Computed values

InGa12Al6 (R-3m) by r2SCAN => bare plasma frequency ωpl 5.81 eV, Fermi-surface rms average of vF 8.27 ×10⁵ m/s, bulk resistivity × electron mean free path 12.9 ×10⁻¹⁶ Ω m², minimum plasma energy ħω_p 5.48 eV, largest principal value of ωp 5.96 eV, resistivity–mean free path product along the best axis 12.3 ×10⁻¹⁶ Ω m²
La2PdAl10 (I4/mmm) by r2SCAN => spectral width of the indefinite-permittivity range 0.00 eV, average imaginary part of the interband relative permittivity (800–2500 nm) 42